Computed values

SiC (space group F-43m), interstitial C at the Si core of the 90° Shockley partial, Burgers vector 1/6⟨112⟩, line along ⟨110⟩, glide plane (111), core structure: glide set, with the double-period reconstruction, one defect per 12.3 Å of line; dielectric-dependent r²SCAN hybrid on r²SCAN geometries (remark: the same calculation in r2SCAN missed its lab check in Si); binding energy to the dislocation in charge state +1 (positive = attractive) 3.93 eV
gallium arsenide (space group #216), Be substituting for Ga at the As-core vacancy-type Frank partial dislocation, Burgers vector 1/3⟨111⟩, line along ⟨110⟩, fault plane (111), lowest core structure found, one defect per 16.0 Å of line; HSE06 on r²SCAN geometries (remark: the same calculation in r2SCAN missed its lab check in Si; includes the potential of a charged line, which depends on the cell); dislocation binding energy for a Fermi level 0.26 eV above the valence band maximum, positive if attractive 0.76 eV; dislocation binding energy for a Fermi level 1.22 eV above the valence band maximum, positive if attractive 0.05 eV
indium phosphide (space group #216), substitutional As on the In site at the P-core 90° Shockley partial, Burgers vector 1/6⟨112⟩, line along ⟨110⟩, glide plane (111), core structure: glide set, with the double-period reconstruction, one defect per 16.7 Å of line; HSE06 on r²SCAN geometries (remark: the same calculation in r2SCAN missed its lab check in Si); defect–dislocation interaction energy at EF = Eg/2 above the VBM, attraction counted as positive, charge 0 at the core and +1 in bulk 0.99 eV; binding energy to the dislocation in charge state 0 (positive = attractive) 1.23 eV
zinc sulfide (space group #216), Mg_Zn at the perfect screw dislocation, Burgers vector 1/2⟨110⟩, line along ⟨110⟩, core structure: shuffle set, in the middle of a six-membered ring, one defect per 15.2 Å of line; dielectric-dependent r²SCAN hybrid on r²SCAN geometries (remark: the same calculation in r2SCAN missed its lab check in Si); binding energy to the dislocation in charge state 0 (positive = attractive) 0.31 eV
AlN (space group P63mc), H on N's site at the threading mixed (a+c) dislocation, Burgers vector 1/3⟨11-23⟩, line along [0001], glide plane (1-100), lowest core structure found, one defect per 10.0 Å of line; HSE06 on r²SCAN geometries (remark: the same calculation in r2SCAN missed its lab check in Si; the core shifts or is rebuilt, so it depends on the defects' spacing; may not be converged with the cell's size); dislocation binding energy for a Fermi level 1.35 eV above the valence band maximum, positive if attractive 3.55 eV; dislocation binding energy for a Fermi level 4.15 eV above the valence band maximum, positive if attractive 4.84 eV
platinum (space group #225), substitutional Au on the Pt site at the 1/2⟨110⟩ edge dislocation, Burgers vector 1/2⟨110⟩, line along ⟨112⟩, glide plane (111), one defect per 9.6 Å of line; RPBE on PBEsol geometries (remark: the same calculation in r2SCAN missed its lab check in other metals); defect–dislocation binding energy, positive for attraction 0.29 eV
aluminum arsenide (space group #216), interstitial Zn at the core of the 90° Shockley partial dislocation with Al core atoms, Burgers vector 1/6⟨112⟩, line along ⟨110⟩, glide plane (111), core structure: glide set, with the double-period reconstruction, one defect per 16.1 Å of line; HSE06 on r²SCAN geometries (remark: the same calculation in r2SCAN missed its lab check in Si; includes the potential of a charged line, which depends on the cell); dislocation binding energy for a Fermi level 0.94 eV above the valence band maximum, positive if attractive 1.60 eV; dislocation binding energy for a Fermi level 1.68 eV above the valence band maximum, positive if attractive 1.24 eV
silicon (space group #227), interstitial Ti at the full screw dislocation core, Burgers vector 1/2⟨110⟩, line along ⟨110⟩, core structure: glide set, reconstructed with a double period, one defect per 15.4 Å of line; DFT (r2SCAN) (remark: this method missed its lab check); dislocation binding energy for a Fermi level 0.21 eV above the valence band maximum, positive if attractive 0.49 eV; dislocation binding energy for a Fermi level 0.57 eV above the valence band maximum, positive if attractive 0.75 eV
gallium phosphide (space group #216), Si_P at the P core of the 90° Shockley partial dislocation, Burgers vector 1/6⟨112⟩, line along ⟨110⟩, glide plane (111), core structure: glide set, with the double-period reconstruction, one defect per 15.4 Å of line; HSE06 on r²SCAN geometries (remark: the same calculation in r2SCAN missed its lab check in Si; includes the potential of a charged line, which depends on the cell); binding energy to the dislocation in charge state -1 (positive = attractive) 1.26 eV
aluminum antimonide (space group #216), substitutional O on the Sb site at the Al-core 30° Shockley partial, Burgers vector 1/6⟨112⟩, line along ⟨110⟩, glide plane (111), core structure: glide set, with its core atoms paired along the line, one defect per 17.5 Å of line; DFT (r2SCAN) (remark: this method missed its lab check in Si); binding energy to the dislocation in charge state 0 (positive = attractive) 1.02 eV
Ge (space group Fd-3m), interstitial Ag at the Lomer edge dislocation, Burgers vector 1/2⟨110⟩, line along ⟨110⟩, glide plane (001), core structure: 5/7 ring, one defect per 16.1 Å of line; DFT (r2SCAN) (remark: this method missed its lab check in Si; the clean dislocation would itself be charged; the crystal between the cell's cores is strongly sheared); binding energy to the dislocation in charge state +1 (positive = attractive) 1.15 eV
molybdenum (space group #229), substitutional Re (Mo site) at the mixed-character 1/2⟨111⟩ dislocation with 71° between line and Burgers vector, Burgers vector 1/2⟨111⟩, line along ⟨111⟩, glide plane (110), one defect per 8.1 Å of line; r²SCAN on PBEsol geometries (remark: this method missed its lab check in other metals); defect–dislocation binding energy, positive for attraction 0.23 eV
GaN (space group P63mc), Cd on Ga's site at the threading edge (a-type) dislocation, Burgers vector 1/3⟨11-20⟩, line along [0001], glide plane (1-100), core structure: 8 ring, one defect per 10.4 Å of line; HSE06 on r²SCAN geometries (remark: the same calculation in r2SCAN missed its lab check in Si; the clean core has a lower form, which was corrected for); dislocation binding energy for a Fermi level 0.65 eV above the valence band maximum, positive if attractive 2.50 eV; dislocation binding energy for a Fermi level 2.84 eV above the valence band maximum, positive if attractive 1.99 eV
tantalum (space group #229), S interstitial at a ⟨100⟩ edge dislocation, Burgers vector ⟨100⟩, line along ⟨011⟩, glide plane (011), one defect per 9.3 Å of line; DFT-PBEsol (remark: the same calculation in r2SCAN missed its lab check); defect–dislocation binding energy, positive for attraction 2.85 eV
niobium (space group #229), substitutional Ta (Nb site) at the mixed-character 1/2⟨111⟩ dislocation with 71° between line and Burgers vector, Burgers vector 1/2⟨111⟩, line along ⟨111⟩, glide plane (110), one defect per 8.5 Å of line; r²SCAN on PBEsol geometries (remark: this method missed its lab check in other metals; only the best place tried, as it's hardly bound or is repelled); defect–dislocation binding energy, positive for attraction -0.01 eV
carbon (space group #227), 90° Shockley partial dislocation with an Na interstitial, Burgers vector 1/6⟨112⟩, line along ⟨110⟩, glide plane (111), core structure: glide set, with the double-period reconstruction, one defect per 10.1 Å of line; DFT (r2SCAN) (remark: this method missed its lab check in Si); defect–dislocation interaction energy at EF = Eg/2 above the VBM, attraction counted as positive, charge 0 at the core and +1 in bulk 7.47 eV; binding energy to the dislocation in charge state +1 (positive = attractive) 7.17 eV; binding energy to the dislocation in charge state 0 (positive = attractive) 8.48 eV; binding energy to the dislocation in charge state -1 (positive = attractive) 9.34 eV